Simulation summary

| Crystal | Case | Theory | Remark | Result |
|---|---|---|---|---|
| amorphous InGaZnO4 (cooled at 270 K/ps) | O atom (bonded to 1 In, 2 Ga and 1 Zn at 1.86 to 2.43 Å), defect-free, quenched sample 8 | r²SCAN with semicore states | such values missed their lab check; a learned potential made the glass | ¹⁷O quadrupolar coupling constant C_Q 3.45 MHz |
| amorphous In-Ga-Zn oxide (In:Ga:Zn = 10:1:1) | O atom (neighbours Ga at 1.89 Å (which has 4 O), Zn at 2.17 Å (4 O), In at 2.18 Å (5 O), In at 2.32 Å (5 O); 2.42 Å from the defect) at an O vacancy (charge +2; the missing O was bonded to 2 In, 1 Ga and 1 Zn; nearest metals Zn at 1.9 Å, In at 2.3 Å, In at 2.5 Å, Ga at 2.5 Å and Ga at 3.6 Å) | LAK on r²SCAN geometries | such values missed their lab check; a learned potential made the glass | ¹⁷O quadrupolar coupling constant C_Q -3.07 MHz; quadrupolar asymmetry 0.11 |